Calculated properties

The (11-20) surface plane of trigonal Bi2VMn [P-3m1, trigonal] (4.2 Å slab) was studied in DFT-PBE, where its largest atomic spin magnetic moment equals 3.748 μB.

Within DFT (r2SCAN), tetragonal MoPO5 [P4/n, tetragonal] is found to have a largest atomic spin magnetic moment of 0.868 μB.

Within DFT-PBEsol, Cs2MnTe2 [C2/c] is found to have a largest atomic spin magnetic moment of 4.304 μB.

The (11-20) surface plane of rhombohedral MnCdTe2 [R3m, rhombohedral] (9.2 Å slab) was studied in DFT-PBE (remark: not the ground state), where its largest atomic spin magnetic moment equals 4.319 μB.

The (11-20) surface plane of rhombohedral CrNaSe2 [R-3m, rhombohedral] (5.7 Å slab) was studied in DFT-PBE, where its largest atomic spin magnetic moment equals 2.976 μB.

The (110) surface plane of cubic elpasolite CrKRb2F6 (6.3 Å slab) was studied in DFT-PBE, where its largest atomic spin magnetic moment equals 2.353 μB.

Within DFT-PBE, TiVO4 [I-4m2] is found to have a largest atomic spin magnetic moment of 0.784 μB.

Within DFT-PBEsol, the (001) surface of NiNbO4 [P2/c] (5.0 Å film) is found to have a largest atomic spin magnetic moment of 0.642 μB.